Q: What does harmonic transition-state theory on optB88-vdW//rev-vdW-DF2 give for the reaction TiCpNCl2* → TiCpNCl* + Cl* on N/Ti-terminated TiN(100) (remark: the same calculation in rev-vdW-DF2 missed its lab check on barriers)?
A: The log10 k_fwd (s⁻¹) at 200 °C is 6.2, the log10 k_fwd (s⁻¹) at 300 °C is 7.2, the log10 k_fwd (s⁻¹) at 400 °C is 7.9 and the log10 of the reverse rate constant in s⁻¹ at 300 °C, per site at unit coverages is 5.4.

Q: What does harmonic transition-state theory on RPBE//rev-vdW-DF2 give for CH2OH* → CHOH* + H* on Si/Ti-terminated Ti5Si3(0001) (remark: its magnetic state may differ from rev-vdW-DF2's; the program warned about an electronic state; the barrier may be too low, as DFT didn't follow the whole path)?
A: The log10 k_fwd (s⁻¹) at 200 °C is 2.7, the log10 k_fwd (s⁻¹) at 300 °C is 4.5, the log10 k_fwd (s⁻¹) at 400 °C is 5.9 and the log10 of the reverse rate constant in s⁻¹ at 300 °C, per site at unit coverages is -1.7.

Q: What does harmonic transition-state theory on optB88-vdW//rev-vdW-DF2 give for the reaction cyclo[C(CH2)CCCHCH]* → CH2C(C)CHCHC* on Sc/Si-terminated ScSi(010) (axes c < a < b) (remark: the same calculation in rev-vdW-DF2 missed its lab check on barriers)?
A: The log10 k_fwd (s⁻¹) at 200 °C is 3.2, the log10 k_fwd (s⁻¹) at 300 °C is 5.0, the log10 k_fwd (s⁻¹) at 400 °C is 6.3 and the log10 of the reverse rate constant in s⁻¹ at 300 °C is 8.8.

Task: estimate the harmonic transition-state theory on rev-vdW-DF2 result for the reaction AlH(CH3)2Cl* → AlH(CH3)Cl* + CH3* on Al-terminated γ-TiAl(110) (remark: this method missed its lab check on barriers; a bond is so stretched that an adsorbate may be little more than its pieces; a lower path, on which other bonds change too, may exist; further bonds break past the saddle).
Answer: log10 k_fwd (s⁻¹) at 200 °C 9.3, log10 k_fwd (s⁻¹) at 300 °C 9.9 and log10 k_fwd (s⁻¹) at 400 °C 10.3

Q: What does harmonic transition-state theory on RPBE//rev-vdW-DF2 give for decomposition of adsorbed SiF3N(CH3)2 to adsorbed N(CH3)2 and adsorbed SiF3 on Ni/Si-terminated NiSi(111) (remark: the reactant is unbound in this method, so this means little)?
A: The log10 k_fwd (s⁻¹) at 200 °C is 9.2, the log10 k_fwd (s⁻¹) at 300 °C is 9.7 and the log10 k_fwd (s⁻¹) at 400 °C is 10.0.

Task: estimate the harmonic transition-state theory on optB88-vdW//rev-vdW-DF2 result for the reaction AlCl3I* → AlCl3* + I* on Al-terminated Al3Ta(110) (remark: the same calculation in rev-vdW-DF2 missed its lab check on barriers).
Answer: log10 k_fwd (s⁻¹) at 200 °C 6.1, log10 k_fwd (s⁻¹) at 300 °C 7.2, log10 k_fwd (s⁻¹) at 400 °C 8.0 and log10 of the reverse rate constant in s⁻¹ at 300 °C, per site at unit coverages -0.4

Q: What does harmonic transition-state theory on RPBE//rev-vdW-DF2 give for the reaction Al(N(CH3)2)(C2H5)2* → Al(N(CH3)2)(C2H5)* + C2H5* on Al/Sc-terminated Al3Sc(111)?
A: The log10 k_fwd (s⁻¹) at 200 °C is 7.4, the log10 k_fwd (s⁻¹) at 300 °C is 8.4, the log10 k_fwd (s⁻¹) at 400 °C is 9.1, the log10 of the reverse rate constant in s⁻¹ at 300 °C, per site at unit coverages is 5.7 and the log10 of the reactive sticking coefficient at 300 °C is -9.2.

Q: What does harmonic transition-state theory on r²SCAN+rVV10//rev-vdW-DF2 give for Ta(NH3)F3* → Ta(NH3)F2* + F* on the N-terminated ε-TaN(10-11) surface (remark: the same calculation in rev-vdW-DF2 missed its lab check on barriers; the barrier may be too low, as DFT didn't follow the whole path)?
A: The log10 k_fwd (s⁻¹) at 200 °C is 10.0, the log10 k_fwd (s⁻¹) at 300 °C is 10.6, the log10 k_fwd (s⁻¹) at 400 °C is 11.1 and the log10 of the reverse rate constant in s⁻¹ at 300 °C, per site at unit coverages is 4.0.

Task: estimate the harmonic transition-state theory on r²SCAN+rVV10//rev-vdW-DF2 result for MoCl5* dissociation into MoCl4* and Cl* on the Si-terminated (112) surface of tetragonal MoSi2 with 19.4 preadsorbed Mo atoms per nm² (1.24 nm² surface supercell) (remark: the same calculation in rev-vdW-DF2 missed its lab check on clean surfaces' barriers; the surface itself rearranges; the layer rearranges into a lower form than its reference; an adsorbed state may be short-lived; it may split as it lands; the saddle has no imaginary mode on a rigid slab; may be too fast, as any rise to the separated fragments isn't counted; further bonds break past the saddle).
Answer: log10 k_fwd (s⁻¹) at 200 °C 10.2, log10 k_fwd (s⁻¹) at 300 °C 10.6 and log10 k_fwd (s⁻¹) at 400 °C 11.0

Task: estimate the harmonic transition-state theory on r²SCAN+rVV10//rev-vdW-DF2 result for the elementary step SiI2* + * → SiI* + I* on C54-TiSi2(111) with Si termination (remark: the same calculation in rev-vdW-DF2 missed its lab check on barriers).
Answer: log10 k_fwd (s⁻¹) at 200 °C 7.8, log10 k_fwd (s⁻¹) at 300 °C 8.7, log10 k_fwd (s⁻¹) at 400 °C 9.3, log10 of the reverse rate constant in s⁻¹ at 300 °C, per site at unit coverages 7.7 and log10 of the reactive sticking coefficient at 300 °C 0.0

Task: estimate the harmonic transition-state theory on rev-vdW-DF2 result for H transfer from adsorbed Hacac to the Mo(110) surface to form adsorbed acetylacetonate (Hacac: acetylacetone (enol), acac: acetylacetonate) (remark: this method missed its lab check on barriers).
Answer: log10 k_fwd (s⁻¹) at 200 °C 8.6, log10 k_fwd (s⁻¹) at 300 °C 9.5, log10 k_fwd (s⁻¹) at 400 °C 10.2, log10 of the reverse rate constant in s⁻¹ at 300 °C, per site at unit coverages -2.6 and log10 of the reactive sticking coefficient at 300 °C 0.0

Q: What does harmonic transition-state theory on r²SCAN+rVV10//rev-vdW-DF2 give for the reaction C2H2* → 2 CH* on Ru(10-15) (remark: the same calculation in rev-vdW-DF2 missed its lab check on barriers)?
A: The log10 k_fwd (s⁻¹) at 200 °C is 1.4, the log10 k_fwd (s⁻¹) at 300 °C is 3.4, the log10 k_fwd (s⁻¹) at 400 °C is 4.9, the log10 of the reverse rate constant in s⁻¹ at 300 °C, per site at unit coverages is -0.8 and the log10 of the reactive sticking coefficient at 300 °C is 0.0.